| compound | case | theory | remark | ²⁵Mg NQCC [MHz] | spin-up minus spin-down electron count in the atom's Voronoi cell [electrons] |
|---|---|---|---|---|---|
| rock-salt MgO | Li substitutional on Mg neighboring a Li substitutional on Mg, charge 0, spin 1, about D2h symmetry, nucleus: Mg with 6 O at 2.04 to 2.12 Å, 2.1 Å from the atom with the most spin, mean of 4 alike | PBEsol on HSE06 geometries | HSE06, which gave the structure, may spread the hole too far; not a gapped ground state in this method | -1.29 | 0.001 |